NiCu3 [R-3m] by CHGNet 0.3.0 (machine-learned potential) -> atomic volume 11.5 Å3/atom